Calculated properties

According to r²SCAN+rVV10//rev-vdW-DF2, the reaction CH3OH* → CH3O* + H* on Ru(0001) (remark: the same calculation in rev-vdW-DF2 missed its lab check) has an activation energy from the adsorbed reactant of 0.80 eV and a transition-state energy referenced to the vapor-phase reactant of -0.11 eV. At the RPBE//rev-vdW-DF2 level, CH3OH* → CH2OH* + H* on Rh(111) already carrying 9.9 × 10¹⁴ CO/cm² (A = 1.01 nm²) (remark: the barrier may be too high, as the path starts above the reactants' lowest state; the reactant is unbound in this method, so this means little) shows an activation energy from the adsorbed reactant of 0.91 eV. At the rev-vdW-DF2 level, the reaction Zn(N(CH3)2)(C2H5)* → Zn(C2H5)* + N(CH3)2* on Mo(110) (remark: this method missed its lab check; only an estimate, as no saddle converged) shows an activation energy from the adsorbed reactant of 0.14 eV and a transition-state energy referenced to the vapor-phase reactant of -2.54 eV. At the rev-vdW-DF2 level, the reaction SiH3SiH* → SiH3* + SiH* on Si-terminated hexagonal MoSi2(10-11) (remark: this method missed its lab check; the surface itself rearranges; an earlier saddle may be higher) shows an activation energy from the adsorbed reactant of 0.54 eV. At the RPBE//rev-vdW-DF2 level, cyclo[CH2CH2CH2CH2CH2]* → cyclo[CH2CH2CH2CH2CH]* + H* on Ir(211) (remark: the reactant is unbound in this method, so this means little) shows an activation energy from the adsorbed reactant of 0.67 eV. At the rev-vdW-DF2 level, the reaction SiHCl* → SiH* + Cl* on Si-terminated PtSi(011) (axes b < a < c) (remark: this method missed its lab check) shows an activation energy from the adsorbed reactant of 0.39 eV.